According to DFT (LDA), wurtzite GaN with In on 33.3% of the cation sites ((0001) film at 0% biaxial strain, one quasi-random Ga32In16N48 cell, lowest unconstrained path found for polarization reversal in 48 formula units) (remark: not checked against measurements) has a switching barrier of 110.1 meV per formula unit.
According to r2SCAN+rVV10, AlN (wurtzite), Sc content 27.1% of cation sites (zero stress, single Al35Sc13N48 SQS, lowest-energy unconstrained switching path found, 48 f.u. reversed) (remark: not checked against measurements) has a switching barrier of 73.4 meV per formula unit.
According to DFT (LDA), polar orthorhombic (Pca21) HfO2 with Pb on 9.38% of the cation sites and compensating vacancies on 4.69% of the O sites (stress-free, one quasi-random Hf29Pb3O61 cell, uniform polarization reversal with the polar and spacer layers swapping roles) (remark: not checked against measurements) has a switching barrier of 59.2 meV per formula unit, an energy of the reversed state relative to the start, with the dopants left in place of 51.2 meV per formula unit and a spontaneous polarization (half the charge switched along c) of 44.4 μC/cm².
According to DFT-r2SCAN, polar orthorhombic HfO2 (space group Pca2₁) ((001) film, +1% biaxial strain, lowest-barrier unconstrained switching path found, 32 f.u.) (remark: not checked against measurements) has a switching barrier of 41.4 meV per formula unit.
At the HSE06 on r2SCAN+rVV10 geometries level, ZrO2:(Lu,Nb) in the polar Pca2₁ phase, on 3.12% and 3.12% of cation sites respectively (zero stress, single Zr30LuNbO64 SQS, lowest-energy unconstrained switching path found, 32 f.u. reversed) (remark: not checked against measurements) shows a switching barrier of 33.7 meV per formula unit.
According to DFT-PBEsol, polar orthorhombic (Pca21) HfO2 with In on 6.25% of the cation sites and Ta on 6.25% of the cation sites (stress-free, one quasi-random Hf28In2Ta2O64 cell, uniform polarization reversal with the polar and spacer layers swapping roles) (remark: not checked against measurements) has a switching barrier of 75.1 meV per formula unit, an energy of the reversed state relative to the start, with the dopants left in place of 1.1 meV per formula unit and a spontaneous polarization (half the charge switched along c) of 54.1 μC/cm².
At the DFT (LDA) level, wurtzite AlN with In on 16.7% of the cation sites ((0001) film at -2% biaxial strain, one quasi-random Al40In8N48 cell, lowest unconstrained path found for polarization reversal in 48 formula units) (remark: not checked against measurements) shows a switching barrier of 109.5 meV per formula unit.
According to r2SCAN+rVV10, wurtzite Al0.83Sc0.17N with In on 8.33% of the cation sites (stress-free, one quasi-random Al36Sc8In4N48 cell, lowest unconstrained path found for polarization reversal in 48 formula units) (remark: not checked against measurements) has a switching barrier of 80.3 meV per formula unit.
At the DFT (LDA) level, wz-Al0.67Sc0.33N containing compensating V_cation (2.08% of cation sites) and V_N (2.08% of N sites) (cell relaxed to zero stress, single Al31Sc16N47 SQS, all units switched together via the layered hexagonal phase) (remark: not checked against measurements) shows a switching barrier of 24.9 meV per formula unit and an energy of the reversed state relative to the start, with the dopants left in place of -4.7 meV per formula unit.
According to DFT-r2SCAN, wurtzite GaN with Gd on 16.7% of the cation sites ((0001) film at +1% biaxial strain, one quasi-random Ga40Gd8N48 cell, lowest unconstrained path found for polarization reversal in 48 formula units) (remark: not checked against measurements) has a switching barrier of 81.5 meV per formula unit.
At the r2SCAN+rVV10 level, hexagonal wurtzite AlN containing boron on 16.7% of cation sites, arranged as whole columns along [0001] (free of stress, Al40B8N48 per cell, coherent 180° polarization switching through the hexagonal layered form) (remark: not checked against measurements) shows a switching barrier of 390.9 meV per formula unit and an energy of the reversed state relative to the start, with the dopants left in place of 0.0 meV per formula unit.
At the HSE06 on r2SCAN+rVV10 geometries level, wurtzite GaN with B on 16.7% of the cation sites ((0001) film at +2% biaxial strain, one quasi-random Ga40B8N48 cell, uniform polarization reversal through the layered hexagonal structure) (remark: not checked against measurements) shows a switching barrier of 376.4 meV per formula unit.